{"compound": "intermetallic AgZn2", "space_group": "P6_3/mmc, No. 194", "method": "r²SCAN", "D_calc [g/cc]": 8.798, "average nearest-neighbor distance [Å]": 2.616, "mean interatomic distance between silver and its 16 nearest neighbouring atoms [Å]": 2.979}